rev-vdW-DF2 predicts that the loss of one H atom from adsorbed CHCOH to the Ru(10$\bar{1}$5) surface, leaving CCOH* and H* (remark: this method missed its lab check) has an intrinsic activation energy of the surface step, from the adsorbed reactant of 0.19 eV and a saddle-point energy with respect to the gaseous reactant of -3.66 eV.
optB88-vdW//rev-vdW-DF2 gives the loss of one H atom from adsorbed NH$_{3}$ to the Mo(110) surface, leaving NH$_{2}$* and H* (remark: the same calculation in rev-vdW-DF2 missed its lab check) an intrinsic activation energy of the surface step, from the adsorbed reactant of 0.82 eV and a saddle-point energy with respect to the gaseous reactant of -0.30 eV.